{"compound": "TaNbCS", "space_group": "Imm2, #44", "method": "GGA-PBE", "density of states within about 0.2 eV of the Fermi energy [states/eV per atom]": 0.168, "average vF [10⁵ m/s]": 3.274}
{"compound": "ZrPtSi2", "space_group": "Pmn21", "method": "GGA-PBEsol", "density of states within about 0.2 eV of the Fermi energy [states/eV per atom]": 0.284}
{"compound": "MnP-type nickel monosilicide(001) surface", "space_group": "Pnma, #62", "system": "thickness t = 5.6 Å", "method": "RPBE", "density of states within about 0.2 eV of the Fermi energy [states/eV per atom]": 0.640}
{"compound": "Cu4Al(10-11) surface", "space_group": "R-3m, #166", "system": "thickness t = 6.8 Å", "method": "GGA-PBEsol", "density of states within about 0.2 eV of the Fermi energy [states/eV per atom]": 0.319}